When an Al interstitial (Al_i) in aluminum nitride (charge 0, spin 1/2, about Cs symmetry, nucleus: N with 5 Al at 1.85 to 2.11 Å, 3.26 Å from the atom with the most spin) is calculated with r2SCAN on HSE06 geometries (remark: in a test radical the isotropic part was over 25% off the all-electron value), the isotropic hyperfine parameter A_iso of ¹⁴N is 30.0 MHz and the nitrogen-14 anisotropic hyperfine parameter (A∥ − a)/2 is 2.93 MHz.
We ran r2SCAN on HSE06 geometries on an O–Mg defect pair (O_N–Mg_Si) in β-silicon nitride (charge 0, spin 1/2, on the N site with 3 Si at a mean 1.74 Å, about C1 symmetry, nucleus: N with 3 Si at 1.74 to 1.77 Å, 2.85 Å from the atom with the most spin) (remark: in a test radical the isotropic part was over 25% off the all-electron value) and found that its isotropic hyperfine parameter A_iso of ¹⁴N is 8.53 MHz and its nitrogen-14 anisotropic hyperfine parameter (A∥ − a)/2 is 5.83 MHz.
When interstitial Ni in wurtzite GaN in P63mc (charge +1, spin 1/2, about Cs symmetry, nucleus: N with 4 Ga at 1.94 to 2.07 Å and 1 Ni at 1.98 Å, 1.98 Å from the atom with the most spin, mean of 2 alike) is calculated with DD-PBE0 on HSE06 geometries, the isotropic hyperfine parameter A_iso of ¹⁴N is 6.52 MHz, the nitrogen-14 anisotropic hyperfine parameter (A∥ − a)/2 is 2.20 MHz, the CQ(¹⁴N) is 0.91 MHz and the net unpaired spin inside the atomic Voronoi polyhedron is 0.030 electrons.